Calculated properties

With DFT (r2SCAN), we obtain for Cu14ZnAs (space group Amm2) a Cu 3d orbital occupancy per atom of 9.8, a Cu 3d-band center vs. E_F (occupied states) of -3.07 eV, a Zn 3d orbital occupancy per atom of 10, a Zn 3d-band center vs. E_F (occupied states) of -7.99 eV, an As 4s orbital occupancy per atom of 1.8 and an As 4s-band center vs. E_F (occupied states) of -11.70 eV.

Calculations on As₂Sc₃Te (space group I4/mmm) with DFT (r2SCAN) yield an average Bader volume per Sc atom of 11.5 Å^3, an average Bader volume per As atom of 31.9 Å^3 and an average Bader volume per Te atom of 34.4 Å^3.